{"formula": "Zn2HgSeTe2", "sg": "P3m1, #156", "xc": "LC-ωPBE", "calculated band gap [eV]": 5.1}